When a (11-23)-oriented BRe3 surface (R-3c, rhombohedral) is calculated with r²SCAN, the work function φ is 5.18 eV.
Experimentally, InS (β, orthorhombic) has a smallest direct gap of 2.58 eV. Experimentally, InS (β, orthorhombic, Pnnm) has a band gap of 2.07 eV (indirect). When indium monosulfide (P63/mmc, hexagonal) is calculated with HSE, the theoretical minimum direct band gap is 1.63 eV and the theoretical band-gap energy (incl. SOC) is 1.63 eV.